compound & system & functional & remark & ⁶⁹Ga isotropic HFC constant [MHz] & ⁶⁹Ga hyperfine tensor principal component with the smallest absolute value [MHz] & principal value of A(⁶⁹Ga) with the second-largest magnitude [MHz] & largest-magnitude ⁶⁹Ga A-tensor principal component [MHz] \\
\hline
InGaZnO$_4$ in a low-density amorphous state at 4.75 g/cm³ & Ga atom (neighbours O at 1.83, 1.86 and 1.91 Å; nearest metal Ga at 3.18 Å; 2.68 Å from the defect) with the most spin in its sphere at an O vacancy holding one H (charge 0; as H on metal; the missing O was bonded to 2 Ga and 1 Zn; nearest metals Zn at 1.7 Å, Ga at 1.7 Å, Ga at 2.7 Å, Ga at 3.6 Å and In at 3.8 Å) & LAK on r2SCAN geometries & not checked against measurements; a learned potential made the glass; it may ionize in a larger cell; the isotropic part lacks core polarization; this form is never the stable one in HSE06 & 1936 & 1879 & 1881 & 2050 \\